First-principles data

* AgAu [P4/mmm, no. 123]: r2SCAN+rVV10 density of states within about 0.4 eV of the Fermi level 0.252 states/eV per atom, shear modulus (Hill average) 32.66 GPa, Young's modulus (Hill average) 90.93 GPa, energy of mixing from Ag and Au in the Fm-3m structure -77.43 meV/atom
* Sr4As2O, thin film exposing the (100) face, approximately 7 Å thick, indexed in the ordered unit cell, with Ba on the outermost Sr sites: PBE work function 2.60 eV
* FeRh2Ni [P-6m2], (11-20) surface, 5.2 Å film: PET-OMat-S (machine-learned potential) surface energy 2.31 J/m²
* TiGeSi [Fdd2], (010) surface, 10.7 Å film: LDA surface energy 2.05 J/m²
* Co8IrAg2Cu [Pm]: PBE density of states within about 0.4 eV of the Fermi level 0.987 states/eV per atom, spin polarisation near the Fermi level -51.00 %, largest spin moment on one atom 1.725 μB
* ordered In0.5Al0.5P0.5As0.5(0 1 0) slab [Cc, no. 9], t_film = 8.2 Å: SevenNet-l3i5+D3(BJ) (machine-learned potential) surface energy 0.87 J/m²
* IrPtGeSi [P21/m]: PET-OMat-S (machine-learned potential) shear modulus (Hill average) 80.34 GPa, Young's modulus (Hill average) 209.3 GPa
* HfGeO4(0 0 1) slab [I4_1/a, no. 88], t_film = 5.2 Å: HSE06@PBE ionization potential 8.72 eV
* 1T-SnSe2 [P-3m1], sheet, 1 layer: r2SCAN+rVV10 ionization potential 6.30 eV
* β-quartz SiO2: HSE06@PBE theoretical band gap 7.45 eV [lab value: SiO2 (phase not stated): band gap 9.0 eV (indirect)]
* TaVO5(0 1 0) slab [P2_1/m, no. 11], t_film = 9.3 Å: PBEsol electron affinity 5.29 eV
* RbBiO2 [C2/c, no. 15]: PBEsol (remark: doubtful: it includes the strain energy of another functional's geometry) formation energy -1.32 eV per atom
* CuSnO2 [P4mm], sheet, 1 layer: LDA+U (remark: doubtful) work function 5.20 eV
* ferroelectric LiNbO3: r2SCAN elastic constant C44 59.28 GPa, Poisson's ratio (Hill average) 0.258, longitudinal speed of sound in a polycrystal 6.666 km/s, transverse speed of sound in a polycrystal 3.807 km/s, elastic Debye temperature 573.6 K [lab value: C44 60 GPa (trigonal, 298 K), Poisson's ratio 0.25, longitudinal speed of sound 6.672 km/s (trigonal, single crystal, 298 K, Hill average of single-crystal constants, adiabatic, ultrasonic pulse), transverse speed of sound 3.777 km/s (trigonal, single crystal, 293 K, Hill average of single-crystal constants, adiabatic, resonance), Debye temperature 571 K (single crystal, from elastic constants, niobium-rich crystal, from measured elastic constants)]
* TiNbC2 [R-3m, no. 166], neutral Ti on the Nb site, supercell of 28 atoms: PBEsol density of states within about 0.4 eV of the Fermi level 0.304 states/eV per atom
* Y3ScGaInN6 [Cm]: PBE hole mass (harmonic mean over directions) 0.395 m_e
* WSSe [P-6m2, no. 187], vanadium substitutional on W (next to 6 Se), site fraction 1/12: PBE+D3(BJ) lattice constant a 3.218 Å, lattice constant c 24.73 Å, mean distance from the doped site to its 6 nearest neighbours 2.469 Å, change in volume per atom -0.732 %
* Ti2NbN3 [P-3m1, no. 164], O substitutional on N (next to 6 Ti), site fraction 1/12: MACE-MPA-0 (machine-learned potential) substitution energy -1.69 eV
* ordered In0.2Ga0.4Al0.4Sb [Cm, no. 8], neutral In on the Al site (site 1 of 2), supercell of 30 atoms: HSE03 theoretical widest gap near the Fermi level 0.422 eV, theoretical gap between filled and empty levels 0.422 eV
* ordered TiPtGe0.5Si0.5(11-20) slab [R3m, no. 160], t_film = 8.3 Å: HSE03 (remark: doubtful: the step to a band edge, which was taken from another method's bands, may not hold here) electron affinity 4.01 eV
* LiMg2Pt [Fm-3m, no. 225]: r2SCAN+rVV10 density of states within about 0.4 eV of the Fermi level 0.327 states/eV per atom
* PdZnAl, (110) film, about 8 Å thick, with Ag for the outermost Zn: optB86b-vdW density of states within about 0.2 eV of the Fermi level 0.422 states/eV per atom
* hcp Y [P63/mmc], neutral Y interstitial, 36-atom cell: PBEsol density of states within about 0.4 eV of the Fermi level 1.522 states/eV per atom
* ordered Sc0.25In0.25Al0.5N [P2/m, no. 10], neutral Sc vacancy, 32-atom supercell, elemental reference states: PET-OMat-S (machine-learned potential) formation energy 7.55 eV